Computed values

* Mg4Zn3HgAs4 [P1]: LDA (remark: doubtful: it includes the strain energy of another functional's geometry) heat of formation -0.3 eV atom⁻¹
* L12 PtCu₃: OFR2 theoretical band gap 0.0 eV [expt.: band gap 0 eV (ordered L1_2, metallic, no gap)]
* Ru₂WMg [P4/mmm]: PBEsol Debye temperature (elastic) 403.6 K
* LiHSe [Cc], uniaxially strained by +1.6% along [001], zero transverse strain: MN15 theoretical band gap 5.0 eV